compound, case, theory, remark, minimum vacancy–aluminum separation after structural relaxation [Å]
a shorted capacitor of wurtzite AlN (0001) between W(110) electrodes, "8 cation planes thick, bcc W strained to fit the film, abrupt single-domain model, polarized from bottom to top, with one N vacancy in the layer of cation plane 4 from the bottom, one per 42 Å², neutral cell", r²SCAN+rVV10, not checked against measurements, 1.91